HSE06 predicts that carbon replacing silicon complexed with carbon replacing silicon (CSi–CSi) in β-silicon nitride (No. 176) (N↑ − N↓ equivalent to 0 μB at q = 0 and 1 μB at q = -1, higher-lying local minimum at q = 0) (remark: one charge is never the lowest (negative U); the pair isn't bound at some charges) has a mass-weighted structural difference ΔQ = (Σ m_i ΔR_i²)^½ between charge states 0 and -1 of 0.93 amu^½ Å and a largest single-atom relaxation between charge states 0 and -1 of 0.12 angstrom.